Simulation summary

Task: estimate the ωB97M-V/C-PCM//B3LYP-D4 result for the aqueous hydrolysis of the silicon model compound Si(SiH<sub>3</sub>)F<sub>2</sub>-SiH<sub>3</sub> at the Si-Si bond (no further explicit waters, etchant at 1 mol/L, direct path with no adduct) (remark: this method missed its lab check).
Answer: activation free energy at 25 °C (largest rise from the reactants or any earlier minimum) 141.4 kJ mol⁻¹ and log10(k<sub>Eyring</sub>/s⁻¹) per bond at 25 °C in pure water -12.0

Q: What does r2SCAN give for N migration by the interstitial mechanism in Mo3Si [Pm-3n] (at the highest saddle for diffusion in three dimensions, N next to 1 Si and 3 Mo)?
A: The q<sub>Bader</sub>(N) is -1.62 e and the Bader atomic volume of nitrogen is 9.1 Å^3.